Calculated properties

With r²SCAN+rVV10, we obtain for a full inhibitor layer of pentanenitrile (bound by BuCN + H* → C5H10N*) on amorphous HfO2 with 6.7 OH/nm² (A = 1.19 nm², θ = 3.3 molecules nm⁻²) (remark: one patch of a glass that a learned potential made; this layer may not form) a mean C–Hf bond distance between adsorbate and surface of 2.64 Å, a mean C–O bond distance between adsorbate and surface of 1.29 Å, a mean N–Hf bond distance between adsorbate and surface of 2.26 Å, an average Bader charge on each molecule's largest adsorbed fragment of 0.56 e and a change in surface dipole moment per simulation cell from the uninhibited surface (positive when its positive end faces outward) of 0.41 e Å.